Computed values

Calculations on Y2Nb3Si4 [P21/c, monoclinic] with r2SCAN yield a formation energy of -0.87 eV per atom.

With r2SCAN, we obtain for CoRuSb4 [C2/m, monoclinic] a magnetic moment of 0.00 μB per atom.

Calculations on TiSiSe3 [R-3, rhombohedral] with HSE06+D3 yield a theoretical least direct gap of 1.66 eV and a density of 4.82 g/cm³.

Calculations on RbAu [Fm-3m] with HSE06 yield a theoretical least direct gap of 2.56 eV.

With r2SCAN+rVV10, we obtain for β-PtI2 [P21/c, monoclinic] a density of 7.68 g/cm³ and a cohesive energy of 3.18 eV/atom. In experiments on it, the density is 7.65 g/cm³. In experiments on PtI2 (phase not stated), the cohesive energy is 2.87 eV per atom (heats of formation).

Calculations on Sc2InAl [Fm-3m, cubic] with r2SCAN yield a shear modulus of 33 GPa and a Young's modulus of 86 GPa.

With HSE06, we obtain for RbAlF4 [P-62m] a theoretical least direct gap of 9.47 eV.

With r2SCAN+rVV10, we obtain for MnCl3 [R3, rhombohedral] a formation energy of -1.39 eV per atom.

With r2SCAN+U, we obtain for NaVCl3 [R-3, rhombohedral] a volume of 22.7 Å³ per atom.

Calculations on Ra2LaBiO6 [R-3, rhombohedral] with r2SCAN (remark: without LO-TO splitting) yield a highest zone-center phonon of 648 cm⁻¹.

With PET-OMat, quasi-harmonic to first order (on a structure that the potential relaxed and DFT didn't), we obtain for MnFeBe4 [P-3m1, trigonal] a mean linear thermal expansion at 300 K by a learned potential of 11.6 10⁻⁶/K, a mean linear thermal expansion from 300 to 1000 K by a learned potential of 14.4 10⁻⁶/K, a mean Grüneisen parameter at 300 K by a learned potential of 1.54, a thermal expansion along a at 300 K by a learned potential of 12.5 10⁻⁶/K, a thermal expansion along b at 300 K by a learned potential of 12.5 10⁻⁶/K and a thermal expansion along c at 300 K by a learned potential of 9.7 10⁻⁶/K.

With r2SCAN, we obtain for KVNiAs2 [P4/nmm] a theoretical band gap of 0.00 eV.

Calculations on Li4CuFe3O8 [R-3m, rhombohedral] with r2SCAN+U yield a formation energy of -1.77 eV per atom.

With r2SCAN, we obtain for Rb3Gd2O5 [Pm, monoclinic] a density of 5.89 g/cm³, an energy above competing phases of 27 meV/atom and a cohesive energy of 4.94 eV/atom.

With r2SCAN+U+rVV10, we obtain for LiNiO2 [I41/amd, tetragonal] a largest altermagnetic splitting of 0.20 eV, a mean altermagnetic splitting of 0.038 eV and a lead of the best altermagnetic order over the best other of 5.1 meV per magnetic atom.

With r2SCAN, we obtain for ScIr5Zn4 [C2/m] a formation energy of -0.40 eV per atom.

With r2SCAN, we obtain for YAcNb2O8 [C2, monoclinic] a density of 6.37 g/cm³, an energy above competing phases of 35 meV/atom and a cohesive energy of 7.01 eV/atom.

With r2SCAN, we obtain for RbAuO2 [Cmcm, orthorhombic] a density of 5.87 g/cm³, an energy above competing phases of 39 meV/atom and a cohesive energy of 3.28 eV/atom. Experiment gives it a density of 6.2 g/cm³ (KCuO2 type, X-ray diffraction).

Calculations on ZrNiSi [Pnma, orthorhombic] with r2SCAN yield a density of 6.63 g/cm³, an energy above competing phases of -36 meV/atom, a cohesive energy of 5.94 eV/atom and a states at Fermi level of 0.158 per eV per atom.

Calculations on Mn3Fe2Cl12 [R-3, rhombohedral] with r2SCAN+rVV10 yield a magnetic moment of 0.29 μB per atom.

With PBEsol+DMFT at 600 K, we obtain for Pr2Ti2O3Se2 [I4/mmm, tetragonal] (double counting: following, kelvin: 600) (remark: 4f levels left out) a magnetic ions' share of the states at the poorer edge of that gap of 0.0 %.

With r2SCAN, we obtain for CaGeF6 [Imma, orthorhombic] a formation energy of -3.19 eV per atom.

With PBE, we obtain for Tl4ZrS4 [Cc, monoclinic] a density of 5.87 g/cm³, an energy above competing phases of 38 meV/atom and a cohesive energy of 3.71 eV/atom.

Calculations on LiCuF2 [R-3m] with HSE06 yield a theoretical band gap of 3.62 eV.